Compound; Symmetry; Theory; Result; measured
Ta4W2AuTe; No. 63; r²SCAN; "density 15.46 g/cm3; energy above the lowest-energy combination of other phases 104 meV/atom; cohesive energy 6.78 eV per atom; D(EF) 0.51 per eV per atom"; -
MgMo6Se8; No. 2; r²SCAN; "density 6.46 g/cm3; energy above the lowest-energy combination of other phases 17 meV/atom; cohesive energy 4.42 eV per atom; D(EF) 0.35 per eV per atom"; -
Cs2BiF7; No. 42; r2SCAN+rVV10; "density 4.33 g/cm3; cohesive energy 3.55 eV per atom"; -
ordered Ba0.75Sr0.25Te0.5Se0.5; No. 166; r2SCAN+rVV10; "density 4.99 g/cm3; energy above the lowest-energy combination of other phases 24 meV/atom; cohesive energy 4.61 eV per atom"; -
RbBa2Pt8; R3m; r²SCAN; "density 13.37 g/cm3; energy above the lowest-energy combination of other phases 79 meV/atom; cohesive energy 5.09 eV per atom; D(EF) 0.34 per eV per atom"; -
Cd9Zn2InPTe11; P3m1; HSEsol; "density 5.80 g/cm3; energy above the lowest-energy combination of other phases 32 meV/atom"; -
WC-type TaC; No. 187; r²SCAN; "density 13.86 g/cm3; cohesive energy 8.05 eV per atom; D(EF) 0.379 per eV per atom"; "TaC (B1, Fm-3m): cohesive energy 1635 kJ/mol; TaC (fcc, Fm-3m): density 14.32 g/cm³"
antiperovskite Sc3InN; No. 221; r²SCAN; "density 4.95 g/cm3; cohesive energy 5.13 eV per atom; D(EF) 0.474 per eV per atom"; -
Zr2Ge2PS; No. 129; r²SCAN; "density 6.05 g/cm3; energy above the lowest-energy combination of other phases 80 meV/atom; cohesive energy 5.34 eV per atom; D(EF) 0.14 per eV per atom"; -
KGaH3; No. 14; r²SCAN; "density 2.20 g/cm3; energy above the lowest-energy combination of other phases 15 meV/atom; cohesive energy 2.40 eV per atom"; -
Tl2SrTe2; No. 166; optB86b-vdW; "density 6.86 g/cm3; energy above the lowest-energy combination of other phases 30 meV/atom"; -
Ba2La2Bi2Sb; No. 166; r2SCAN+rVV10; "density 5.92 g/cm3; energy above the lowest-energy combination of other phases 134 meV/atom; cohesive energy 4.12 eV per atom"; -
ScTaGe4; No. 38; r²SCAN; "density 8.25 g/cm3; energy above the lowest-energy combination of other phases 108 meV/atom; cohesive energy 4.92 eV per atom; D(EF) 0.21 per eV per atom"; -
NiV2O4; No. 74; r²SCAN; "density 5.16 g/cm3; energy above the lowest-energy combination of other phases 74 meV/atom; cohesive energy 5.82 eV per atom; D(EF) 0.19 per eV per atom"; -
ordered Ta0.8Nb0.2Re; No. 6; r²SCAN; "density 17.63 g/cm3; energy above the lowest-energy combination of other phases 235 meV/atom; cohesive energy 7.84 eV per atom; D(EF) 0.60 per eV per atom"; -
Zr7AgGa2; P4/mmm; PBEsol; "density 7.49 g/cm3; energy above the lowest-energy combination of other phases 13 meV/atom; D(EF) 0.81 per eV per atom"; -